crystal & space group & system & method & remark & isotropic ¹⁷O hyperfine coupling a [MHz] & axial ¹⁷O hyperfine coupling b (A∥ = a + 2b) [MHz] & quadrupole coupling eQVzz/h of ¹⁷O [MHz] & field-gradient asymmetry η & net spin on the atom (in its Voronoi cell) [electrons] & net s spin on the atom (in its PAW sphere) [electrons] \\
\hline
α-Al2O3 & R-3c & C on Al's site next to La on Al's site, charge 0, spin 1/2, about C1 symmetry, nucleus: O with 1 C at 1.42 Å and 3 Al at 1.90 to 2.11 Å, 1.42 Å from the atom with the most spin & HSE06 & - & -36.8 & -10.7 & -7.58 & 0.23 & 0.054 & 0.004 \\
polar orthorhombic HfO$_2$ & Pca2$_1$, no. 29 & substitutional zirconium impurity at the hafnium site complexed with an oxygen self-interstitial, charge -1, spin 1/2, about C1 symmetry, nucleus: O with 3 Hf at 2.05 to 2.15 Å, 2.48 Å from the atom with the most spin & HSE06 & this charge is never the stable one; the electron may be partly the host's own & -6.16 & -5.23 & 2.02 & 0.28 & 0.028 & 0.001 \\